## Ga3AlAg4S8 (space group C2)
HSE results
length of lattice vector a: 8.143 Å
unit-cell edge length b: 10.44 Å
lattice constant c: 8.141 Å
D_calc: 4.436 g/cc
mean nearest-neighbour distance: 2.349 Å
β (conventional cell): 90.00 degrees

## MoNbHf4N6 (space group Amm2)
r²SCAN results
length of lattice vector a: 5.506 Å
unit-cell edge length b: 9.209 Å
lattice constant c: 5.294 Å
D_calc: 12.21 g/cc
mean nearest-neighbour distance: 2.221 Å